Simulation summary

Formula & Case & Theory & Remark & Result \\
\hline
amorphous In-Ga-Zn oxide (In:Ga:Zn = 3:2:1) & In atom (bonded to 5 O; 3.83 Å from the defect) at an O vacancy holding one H (charge -1; as H on metal; the missing O was bonded to 1 In, 1 Ga and 2 Zn; nearest metals Ga at 1.8 Å, Zn at 2.1 Å, In at 2.4 Å, Zn at 2.7 Å and Ga at 3.2 Å) & HSE06 on r2SCAN geometries & such values missed their lab check, which had only other elements; a learned potential made the glass; it may ionize in a larger cell; metals trap two of the electrons, and in HSE06 such forms are almost never as stable as charge +1; the sign means little, as η is near 1 & quadrupole coupling C_Q of ¹¹⁵In 281 MHz \\
polar Pca2₁ ZrO$_2$ containing Y on 12.5% of cation sites together with compensating O-site vacancies on 3.12% of O sites & film orientation (111), biaxial strain 0%, one Zr$_{28}$Y$_4$O$_{62}$ SQS, switching path: uniform, via tetragonal & r2SCAN+rVV10 & not checked against measurements; a more distorted form of the stress-free polar phase is lower; the reversed state isn't stable & barrier to reach the tetragonal phase 5.4 meV per formula unit \\